Simulation summary

Within r²SCAN+rVV10, the reaction O-H* + O-ZrCl3* → (O)2ZrCl2* + HCl (later ligand exchange; following O-H* + ZrCl4 → O-ZrCl3* + HCl; the grafted Zr is bonded to one O and two OH of the surface) on hydroxylated hexagonal La2O3(0001), with 10.0 OH per nm² (1.20 nm² cell) (remark: may be largely strain; other bonds change too) is found to have a length of the new Zr-O bond in the product of 1.98 Å.